DFT results

## orthorhombic ordered Zr0.5Ti0.5O2 (#30)
r2SCAN meta-GGA results
volumetric mass density: 4.95 g/cc
E_hull (compound itself excluded from the hull): 35 meV per atom
cohesive energy per atom: 7.12 eV atom⁻¹
measured: Zr0.5Ti0.5O2 (orthorhombic, Pbcn): density = 5.06 g/cm³

## orthorhombic Cs2CdGe4 (#44)
r2SCAN+rVV10 results
volumetric mass density: 4.06 g/cc
cohesive energy per atom: 2.89 eV atom⁻¹

## orthorhombic TaO2(OH) (#46)
r2SCAN+rVV10 results
volumetric mass density: 6.33 g/cc
E_hull (compound itself excluded from the hull): 40 meV per atom
cohesive energy per atom: 6.32 eV atom⁻¹

## H2B2P2O7 (P21212)
r2SCAN meta-GGA results
volumetric mass density: 2.36 g/cc
E_hull (compound itself excluded from the hull): 56 meV per atom
cohesive energy per atom: 5.34 eV atom⁻¹

## cubic CrGa4 (#229)
r2SCAN meta-GGA results
volumetric mass density: 6.26 g/cc
E_hull (compound itself excluded from the hull): -54 meV per atom
cohesive energy per atom: 3.07 eV atom⁻¹
DOS at EF: 0.08 per eV per atom

## AlB2-type HfB2
r2SCAN meta-GGA results
volumetric mass density: 11.21 g/cc
cohesive energy per atom: 7.32 eV atom⁻¹
DOS at EF: 0.09 per eV per atom
measured: density = 11.2 g/cm³ (AlB2 type, X-ray density), cohesive energy = 494 kcal/mol, or 7.14 eV per atom (derived from formation enthalpy at 298 K)

## hexagonal LaMgTl (#189)
r2SCAN meta-GGA results
volumetric mass density: 7.10 g/cc
E_hull (compound itself excluded from the hull): -58 meV per atom
cohesive energy per atom: 3.06 eV atom⁻¹
DOS at EF: 0.08 per eV per atom

## triclinic Rb2AtI6Br (#1)
r2SCAN+rVV10 results
volumetric mass density: 4.59 g/cc
E_hull (compound itself excluded from the hull): 46 meV per atom